Simulation summary

Calculations on the GaInAs2 (010) surface (Amm2) (film thickness 8.2 Å) with GGA-PBEsol yield a work function of 4.49 eV.
Calculations on the GaTi2N (11-20) surface (R3m) (film thickness 5.9 Å) with DFT-LDA yield a work function of 3.30 eV.